Computed values

1. orthorhombic Sr3CoTaO7 [Aea2, No. 41]: r2SCAN+U volume per atom 14 A^3/atom
2. cubic Cr4RuRh [F-43m, No. 216], 99Ru Mössbauer spectrum: r2SCAN meta-GGA Ru Mössbauer isomer shift with respect to ruthenium metal -0.09 mm/s, Ru quadrupole interaction eQV_zz 0.00 mm/s, Vzz(Ru) -0.011 ×10²¹ V/m², (Vxx − Vyy)/Vzz at the Ru site 0.00